* α-cristobalite SiO2(101) with 4.9 single silanols per nm², band of the antisymmetric C-H stretch of CH3 bonded to Si (4 modes per cell) at the reacting site after the step O-H* + SiMe3Cl → O-SiMe2Cl* + CH4, 1.6 nm² cell: r2SCAN+rVV10 (remark: such values missed their lab check in r2SCAN+rVV10; the product may have lower forms) position of the band's lowest-lying mode in the harmonic approximation 3096 cm-1, harmonic vibrational frequency of the band's highest mode 3120 cm-1